- clean (0001) facet of Co, reaction aniline → C6H6N* + H* (by C-H scission), 0.84 nm² supercell: RPBE//r2SCAN+rVV10 (remark: r2SCAN+rVV10 missed its lab check on barriers) activation energy from the adsorbed state 1.05 eV, ΔE‡ relative to the separated reactants 1.29 eV
- clean (0001) facet of Ru, reaction TiBr4 → TiBr3* + Br*, 1.01 nm² supercell: optB88-vdW//r2SCAN+rVV10 (remark: not checked against measurements; other bonds change too) energy of the adsorbed products relative to the separated reactants -3.86 eV
- the gas-phase reaction Te(NMe2)2 + NH3 → Te(NH2)(NMe2) + HNMe2: transition-state theory on CCSD(T)//PBE0-D3(BJ) (remark: not checked against measurements; the barrier from the reactants' complex may be much higher) lg(k′/s⁻¹) at 200 °C and 100 Pa coreactant partial pressure, pseudo-first-order -6.5, lg(k′/s⁻¹) at 300 °C and 100 Pa coreactant partial pressure, pseudo-first-order -4.9, lg(k′/s⁻¹) at 400 °C and 100 Pa coreactant partial pressure, pseudo-first-order -3.8
- adsorbed Mo(CH3) on Mo(110): rev-vdW-DF2 Bader charge on the adsorbate (net) -0.22 e, adsorption-induced work function shift Δφ for a surface area of 1.12 nm² per adsorbate -0.45 eV, largest harmonic frequency of the adsorbed species 2979 cm⁻¹
- Ca2Pd3Ge [R-3m, No. 166], r2SCAN lattice parameters and atomic positions: LAK + Boltzmann transport with a constant mean free path (remark: the same calculation in r2SCAN missed its lab check) 295 K Hall concentration (unsigned, from the mean Hall coefficient) 4.29 ×10²² cm⁻³, Hall-effect mobility at 295 K per nm of carrier mean free path 0.582 cm2/V·s
- Y in place of Zr paired with a vacancy of O at the 180° domain wall on (100) in polar orthorhombic (Pca21) ZrO2, with the tetragonal pattern reversed and the polar layers in register, charge +1, defect at (0, 0, 0) and (-0.25, -0.25, 0.25) of the non-polar parent's cell, 3-fold O site, one defect per 51 Å² of wall, wall moving with oxygen crossing the cation plane: HSE06 on r2SCAN+rVV10 geometries (remark: not checked against measurements; the wall slides freely from some places; uncorrected for its images' field, which can attract the wall) overall activation energy for the domain wall to cross the defect, easier direction 1.278 eV, maximum cumulative energy rise as the domain wall passes the defect, harder direction 1.349 eV
- gaseous Ti(OMe)4(OH2)⁺, doublet, cation of: aquatetramethoxotitanium: ωB97X-D3(BJ) ZPE 5.178 eV
- gaseous Rh(acac)2, name: bis(acetylacetonato)rhodium: ωB97X-D3(BJ) q_Hirshfeld(Rh) 0.48 e, Hirshfeld charge on each acetylacetonato ligand -0.24 e, Hirshfeld spin population ρ_spin(Rh) 0.97, Hirshfeld spin population on each acetylacetonato ligand 0.02
- gaseous HfF4(NH3), name: amminetetrafluorohafnium: B2GP-PLYP-D3(BJ)//ωB97X-D3(BJ) (remark: not checked against measurements; the ion is at best metastable; a dipole-bound anion wouldn't show in this basis) adiabatic EA with the anion optimized to a complex of weakly interacting fragments -0.41 eV
- a-HfO2 slab with 6.7 surface OH per nm², HfI4 adsorbed on a full inhibitor layer of butanethiol (bound by BuSH + OH* → C4H9S* + H2O; 3.3 per nm²), less one molecule per cell,, cell footprint 1.19 nm², gas pressure set to 10 Pa: transition-state theory on optB88-vdW//r2SCAN+rVV10 (remark: not checked against measurements; one patch of a glass that a learned potential made; with estimated vibrations) log10 of the equilibrium fractional coverage of the molecular (non-dissociated) precursor state at 250 °C, ignoring its reactions -0.1
- a-TiO2 slab with 4.1 surface OH per nm², reaction OH* + BuPO3H2 → O2P(OH)Bu* + H2O (BuPO3H2 = butylphosphonic acid), cell footprint 1.46 nm², gas pressure set to 10 Pa: transition-state theory on optB88-vdW//r2SCAN+rVV10 (remark: r2SCAN+rVV10 missed its lab check on sticking probabilities; an upper limit; no saddle was found; one patch of a glass that a learned potential made; the path is probably at a poor site; with estimated vibrations) log10 of the reaction probability at 250 °C 0.0
- V_O–NH complex near the a-SiO2/a-InGaZnO4 interface (model 2), 5.7 angstroms inside the SiO2 (amorphous) from interface 2: DFT (r2SCAN) (remark: one site in one model; shallow levels aren't counted) q for E_VBM ≤ EF ≤ E_CBM in a-InGaZnO4 0.00 e
- carbon-doped oxide (SiCOH) with one CH3 for every three Si (amorphous Si30C10O55H30 model), reaction Si-O + H2O → Si-OH + H-O of one molecule with one Si-O bond, for the bond that gave the lowest TS in the search: rev-vdW-DF2 on r2SCAN+rVV10 geometries (remark: barely checked against measurements; the glass is a bond-switching model; probably about 0.2 eV too low, to judge by coupled cluster on molecules) Ea (from the molecule's lowest state next to the bond) 0.94 eV
- skutterudite BaPt4Ge12, r2SCAN lattice parameters and atomic positions: HSE06 + Boltzmann transport with a constant relaxation time (remark: the same calculation in r2SCAN missed its lab check on Hall coefficients for a constant mean free path) weak-field ordinary Hall coefficient at 295 K 3.75 ×10⁻¹⁰ m³/C
- reaction Ti(CH3CH(CH3)O)(NH2)* → Ti(CH3CH(CH3)OH)(NH)* on N/Ti-terminated TiN(100): r2SCAN+rVV10//rev-vdW-DF2 (remark: the same calculation in rev-vdW-DF2 missed its lab check) energy barrier for the surface reaction from the adsorbed initial state 2.59 eV
- TiSi2 [Cmcm, No. 63], randomly located oxygen interstitial defects (O_i), N_defects/N_sites = 6.1/100: DFT (PBEsol) ρ_calc 4.04 g/cm3, volume change relative to the perfect crystal with the same number of lattice sites (uncertainty at least 0.5 percentage points) 5.1 %